* Mo2CSi (Imm2): DFT (r2SCAN) mean atomic volume 12.0 A^3/atom
* Na2RbPS4 (I-42m): DFT (LDA) mean atomic volume 24.0 A^3/atom
* potassium lithium titanium sulfide KLi3TiS4 (P-43m): mTASK hole effective mass (harmonic mean over directions) 2.372 m_e
* Sr2Sb2O2S3 (C2/m), +1.2% biaxial strain in the (001) plane: DFT-PBEsol (remark: doubtful) average ε∞ 9.136, direction-averaged n(0) 3.023
* BaSi6N8O (Imm2), at p = 9 GPa: DFT-PBEsol static dielectric constant κ 12.9
* lead tetrachloride (PbCl4) (C2/c), at p = 1.5 GPa: r²SCAN+D3(BJ) a 11.65 Å, lattice parameter b 5.121 Å, lattice parameter c 10.08 Å, crystal density 4.287 g cm⁻³, mean nearest-neighbour (NN) spacing 2.395 Å, shortest Cl nearest-neighbour distance 2.395 Å
* CaZn2GeSi (I-4m2): hybrid DFT (HSE06) DOS within ~0.2 eV of EF 0.105 states/eV per atom
* Nb3Mo2Co intermetallic (P4/mmm): SCAN+rVV10 DOS within ~0.4 eV of EF 0.832 states/eV per atom
* Li2MgCdN2 (R3m): optB88-vdW mean atomic volume 11.8 A^3/atom
* SnHfO3 (R3m): DFT (r2SCAN) mean atomic volume 14.2 A^3/atom
* ordered Ta0.5Nb0.5Ni (P4/mmm): DFT-PBEsol DOS within ~0.2 eV of EF 0.886 states/eV per atom, polarization-averaged intraband plasma energy 6.603 eV, free-carrier plasma energy in the ab plane 6.662 eV, ħω_p,c 6.481 eV, directionally averaged resistivity–mean free path product 5.869 10⁻¹⁶ Ω m², in-plane ρλ product 5.745 10⁻¹⁶ Ω m²
* lanthanum scandium sulfide LaScS2 (P4/mmm): MACE-MPA-0 (machine-learned potential) mean atomic volume 22.3 A^3/atom
* ordered Al0.4Ga0.6N (Imm2): PET-OMAD-S (machine-learned potential) modulus of rigidity (Hill average) 105.2 GPa, aggregate Young's modulus Y (VRH) 265.4 GPa, ν (Hill average) 0.262, theoretical Vickers hardness (Hv, empirical model) 15.88 GPa, longitudinal sound speed in the polycrystalline material 8.061 km/s, polycrystalline transverse sound velocity 4.576 km/s
* GaPS3Se (P1): DFT (r2SCAN) static dielectric constant κ 8.2
* CdGeP2 (I-42d), on the lattice of CdGeAs2: PET-MAD-S 1.6 (machine-learned potential) (remark: without LO-TO splitting) maximum zone-center phonon frequency (no LO-TO splitting) 322 cm-1
* ordered Ga0.5Al0.25In0.25P (Amm2): hybrid DFT (HSE06) calculated min. direct gap 2.127 eV